- ordered BaS0.2Se0.8 in Immm, +2.4% uniaxial strain along [010], other dimensions held: DD-RSH-CAM calculated band gap 3.49 eV
- scandium gallium aluminum nitride Sc2GaAl2N5 in R3m: r2SCAN0 calculated band gap 2.79 eV
- magnesium titanium oxide Mg6TiO8 in Fm-3m, -0.75% uniaxial strain along [001]: HSE06 calculated band gap 5.54 eV
- TaNbMoRh in P4mm: r2SCAN calculated band gap 0.00 eV
- As1 Ga2 In2 P2 Sb1 in P2, +2% biaxial strain in the (100) plane: HSE06 calculated band gap 0.41 eV
- zirconium tin platinum sulfide Zr2Sn2PtS10 in P-3m1: rSCAN calculated band gap 0.88 eV
- ordered CaS0.5Se0.5 in R-3m, -0.75% uniaxial strain along [0001]: HSE06 calculated band gap 3.13 eV
- lithium platinum antimonide Li2PtSb in F-43m: HSEsol calculated band gap 0.00 eV
- CdB2PbO6 in R-3, -1.2% biaxial strain in the (10-10) plane: M06-SX calculated band gap 3.45 eV
- Ba2AlTaO6 in Fm-3m, at 4 GPa: HSE06 calculated band gap 5.21 eV
- magnesium cadmium zinc sulfide Mg2CdZnS4 in Cm: DD-r2SCANH calculated band gap 4.22 eV
- Li-Ag-Cu compound LiAgCu in P3m1: HSEsol+SOC calculated band gap 0.00 eV